First-principles data

Calculations on Ba2Ca7Sr in Cmmm, No. 65 with r2SCAN yield a density of states at the Fermi level of 0.74 per eV per atom.

Calculations on FeIr2 in I4/mmm, No. 139 with r2SCAN yield a density of states at the Fermi level of 0.85 per eV per atom.

Calculations on Au2InMgSr in I-4m2, No. 119 with r2SCAN yield a density of states at the Fermi level of 0.52 per eV per atom.

Calculations on YbMn2Sb2 in P-3m1 with r2SCAN+rVV10 yield a density of states at the Fermi level of 0.15 per eV per atom.

With r2SCAN, we obtain for Al3AuSn2Y3 in P-62m, No. 189 a density of states at the Fermi level of 0.45 per eV per atom.

Calculations on As2MnZr in P4/nmm, No. 129 with r2SCAN yield a density of states at the Fermi level of 0.41 per eV per atom.

Calculations on Co6Nb5Ta2 in R-3m, No. 166 with r2SCAN yield a density of states at the Fermi level of 0.90 per eV per atom.

Calculations on Pd4Sn4Sr in I4/m, No. 87 with r2SCAN yield a density of states at the Fermi level of 0.18 per eV per atom.

With r2SCAN, we obtain for Ga3Ir4La2Ni in P-4m2, No. 115 a density of states at the Fermi level of 0.56 per eV per atom.

Calculations on SbSc6Se5 in C2/m, No. 12 with r2SCAN yield a density of states at the Fermi level of 0.55 per eV per atom.

With r2SCAN, we obtain for HfZr2NiPd3As4 in Pm a density of states at the Fermi level of 0.10 per eV per atom.

Calculations on Au3Mg2Zn4 in C2/m, No. 12 with r2SCAN yield a density of states at the Fermi level of 0.20 per eV per atom.